Computed values

rhombohedral Al3RuO6 (R-3c); DFT-r2SCAN; volumetric mass density 5.11 g/cm^3; formation energy with respect to competing phases 83 meV/atom; E_coh 6.08 eV/atom
orthorhombic PdTiRuO6 (Cmmm); DFT-r2SCAN; volumetric mass density 6.12 g/cm^3; formation energy with respect to competing phases 30 meV/atom; E_coh 5.21 eV/atom; Fermi-level density of states 0.15 per eV per atom
rhombohedral Li3Ta6W2Ir8Al5Sn3 (R3m); DFT-r2SCAN; volumetric mass density 12.78 g/cm^3; formation energy with respect to competing phases 86 meV/atom; E_coh 6.28 eV/atom
trigonal K2Sc6Se3S6 (P-31m); DFT-r2SCAN; volumetric mass density 3.24 g/cm^3; E_coh 5.03 eV/atom; Fermi-level density of states 0.341 per eV per atom
tetragonal Cu16Zn8ThGe7S32 (P-42m); B3LYP; volumetric mass density 4.24 g/cm^3; formation energy with respect to competing phases 29 meV/atom
orthorhombic Li4Sr4Sb3As (Pmn21); r2SCAN+rVV10; volumetric mass density 4.33 g/cm^3; formation energy with respect to competing phases 13 meV/atom; E_coh 3.28 eV/atom
Yb2Pd6Si (R-3m); DFT (LDA); volumetric mass density 11.37 g/cm^3; formation energy with respect to competing phases -6 meV/atom; Fermi-level density of states 1.39 per eV per atom
CeYN2 (R-3m); DFT-r2SCAN; volumetric mass density 6.89 g/cm^3; formation energy with respect to competing phases 13 meV/atom; E_coh 6.23 eV/atom; Fermi-level density of states 0.45 per eV per atom
orthorhombic PtInTe (Pbca); r2SCAN+rVV10; volumetric mass density 10.64 g/cm^3; formation energy with respect to competing phases -23 meV/atom; E_coh 4.30 eV/atom; Fermi-level density of states 0.04 per eV per atom
rhombohedral Ho14Si4As13 (R-3m), spin-restricted; DFT-r2SCAN; volumetric mass density 7.80 g/cm^3; Fermi-level density of states 0.142 per eV per atom
monoclinic RhGeP (P21/c); DFT-r2SCAN; volumetric mass density 7.27 g/cm^3; E_coh 4.74 eV/atom; Fermi-level density of states 0.205 per eV per atom
Rh2NbAl (Fm-3m); DFT-r2SCAN; volumetric mass density 9.05 g/cm^3; formation energy with respect to competing phases 139 meV/atom; E_coh 5.92 eV/atom; Fermi-level density of states 0.93 per eV per atom
tetragonal Pb2ThO4 (I4/mmm); vdW-DF-cx; volumetric mass density 9.63 g/cm^3; formation energy with respect to competing phases 36 meV/atom
IrCu (R-3m); DFT-r2SCAN; volumetric mass density 16.22 g/cm^3; formation energy with respect to competing phases 67 meV/atom; E_coh 5.42 eV/atom; Fermi-level density of states 0.74 per eV per atom
trigonal Na3LaAs2 (P-3m1); DFT-r2SCAN; volumetric mass density 4.13 g/cm^3; formation energy with respect to competing phases 57 meV/atom; E_coh 3.07 eV/atom
hexagonal Ti2W2C3N (P63/mmc); DFT-r2SCAN; volumetric mass density 10.63 g/cm^3; formation energy with respect to competing phases 10 meV/atom; E_coh 7.45 eV/atom; Fermi-level density of states 0.35 per eV per atom
2H-carborundum; DFT-r2SCAN; volumetric mass density 3.22 g/cm^3; formation energy with respect to competing phases -295 meV/atom; E_coh 6.44 eV/atom; vs experiment: density 3.2 g/cm³ (2H wurtzite, single crystal, X-ray density, X-ray diffraction); SiC (phase not stated): cohesive energy 283 kcal/mol (heat of vaporization)
hexagonal Re35Cu (P-6m2), spin-restricted; DFT-r2SCAN; volumetric mass density 20.77 g/cm^3; E_coh 7.42 eV/atom; Fermi-level density of states 0.754 per eV per atom
monoclinic Li17In21O40 (Cm); DFT-r2SCAN; volumetric mass density 5.97 g/cm^3; formation energy with respect to competing phases 28 meV/atom; E_coh 4.36 eV/atom
hexagonal CoPt2 (P63/mmc); DFT-r2SCAN; volumetric mass density 17.46 g/cm^3; formation energy with respect to competing phases 70 meV/atom; E_coh 5.45 eV/atom; Fermi-level density of states 0.79 per eV per atom
orthorhombic K2WO(O2)F4 (Cmc21); r2SCAN+rVV10; volumetric mass density 4.19 g/cm^3; formation energy with respect to competing phases 58 meV/atom; E_coh 4.77 eV/atom
Gd15TiO24 (R-3); DFT-r2SCAN; volumetric mass density 7.52 g/cm^3; formation energy with respect to competing phases 25 meV/atom; E_coh 7.00 eV/atom
trigonal CsSc4SnO2Te2 (P-3m1); DFT-r2SCAN; volumetric mass density 5.68 g/cm^3; formation energy with respect to competing phases 490 meV/atom; E_coh 4.60 eV/atom; Fermi-level density of states 0.59 per eV per atom
monoclinic Cr3SbO6 (P2/c); r2SCAN+U; volumetric mass density 5.43 g/cm^3; formation energy with respect to competing phases 27 meV/atom
cubic ThCu2In (Fm-3m); DFT-r2SCAN; volumetric mass density 10.02 g/cm^3; formation energy with respect to competing phases 52 meV/atom; E_coh 4.30 eV/atom; Fermi-level density of states 0.44 per eV per atom
orthorhombic CsLi2Sb (Pmmn); r2SCAN+rVV10; volumetric mass density 3.56 g/cm^3; formation energy with respect to competing phases -25 meV/atom; E_coh 2.41 eV/atom
NaSr4SiS4 (P-42m); DFT-r2SCAN; volumetric mass density 3.25 g/cm^3; formation energy with respect to competing phases 42 meV/atom; E_coh 4.42 eV/atom
rhombohedral CaMg3Te4 (R-3m); DFT-r2SCAN; volumetric mass density 4.65 g/cm^3; formation energy with respect to competing phases 60 meV/atom; E_coh 3.25 eV/atom
Mg4B6O13 (I-43m); DFT-r2SCAN; volumetric mass density 2.94 g/cm^3; formation energy with respect to competing phases 19 meV/atom; E_coh 6.29 eV/atom
hexagonal HfZr2N2Te (P63/mmc); DFT-r2SCAN; volumetric mass density 9.34 g/cm^3; formation energy with respect to competing phases 241 meV/atom; E_coh 6.35 eV/atom; Fermi-level density of states 0.22 per eV per atom
monoclinic CuAlSi2O6 (C2/c); DFT-r2SCAN; volumetric mass density 4.04 g/cm^3; E_coh 6.01 eV/atom
monoclinic MnCo5Pt4 (P21/m); DFT-r2SCAN; volumetric mass density 14.29 g/cm^3; formation energy with respect to competing phases 70 meV/atom; E_coh 5.16 eV/atom; Fermi-level density of states 0.51 per eV per atom